{"formula": "NbPd2CoSi4", "sg": "Pm", "xc": "LDA", "remark": "doubtful: it includes the strain energy of another functional's geometry", "ΔH_f [eV atom⁻¹]": -0.51}
{"formula": "Ni2RhIrMo4", "sg": "P4/mmm", "xc": "PET-OMat-S (machine-learned potential)", "lowest q = 0 optical phonon frequency ν_opt (minus sign if imaginary) [cm⁻¹]": 117.5}
{"formula": "Nb5P", "sg": "Cmmm", "xc": "r2SCAN", "ΔH_f [eV atom⁻¹]": -0.28}
{"formula": "Ba2PdS", "sg": "Fd-3m", "xc": "PET-OMat-S (machine-learned potential)", "G_Hill [GPa]": 17.48, "E_Hill [GPa]": 44.70, "highest Γ-point phonon frequency of the simulation cell [cm⁻¹]": 188.1, "E − E(R-3m ordering) [meV/atom]": 1.123, "ν_H": 0.279, "polycrystalline longitudinal elastic wave velocity v_l [km/s]": 3.396}
{"formula": "Al2Co5Fe", "sg": "I4/mmm", "xc": "r2SCAN", "density of electronic states g(E) within roughly 0.2 eV on either side of the Fermi level [states/eV per atom]": 0.425, "spin polarization near the Fermi level [%]": -27.91, "maximum site-projected spin moment [μ_B]": 3.031}
{"formula": "Al10N8AsP", "sg": "C222", "xc": "PET-MAD-S 1.6 (machine-learned potential)", "G_Hill [GPa]": 86.71, "E_Hill [GPa]": 220.6, "ν_H": 0.272, "Vickers hardness predicted by an empirical model [GPa]": 13.09, "polycrystalline longitudinal elastic wave velocity v_l [km/s]": 9.110, "transverse sound velocity v_t of the polycrystalline aggregate [km/s]": 5.099}
{"formula": "wolframite-type NiMoO4", "sg": "P2/c", "case": "+1.6% uniaxial strain along [010], other dimensions held", "xc": "PBEsol+DMFT", "largest paramagnetic-state d-shell local moment at long times [μ_B]": 1.842, "max. d-shell μ_inst [μ_B]": 1.891}
{"formula": "V2U", "sg": "P6/mmm", "xc": "MACE-MPA-0 (machine-learned potential)", "remark": "doubtful: it relaxed to a cell whose proportions differ from the given one's by over 8%", "V/N [Å3/atom]": 16.0}
{"formula": "Zr2Se3", "sg": "R-3", "xc": "MS-B86bl", "density of electronic states g(E) within roughly 0.2 eV on either side of the Fermi level [states/eV per atom]": 0.423}
{"formula": "Mg3Nb6O11", "sg": "P-3m1", "case": "-0.75% biaxial strain in the (0001) plane", "xc": "PBEsol", "strain energy [meV/atom]": 1.693, "avg. in-plane stress (+ = tension) [GPa]": -2.811}
{"formula": "α-O", "sg": "C2/m", "case": "-1.5% biaxial strain in the (100) plane", "xc": "LDA", "remark": "doubtful", "orientationally averaged effective hole mass (harmonic average) [m₀]": 4.447}
{"formula": "NbGaSr2O6", "sg": "I4/m", "xc": "r2SCAN", "remark": "doubtful", "electron band mass [m₀]": 1.46}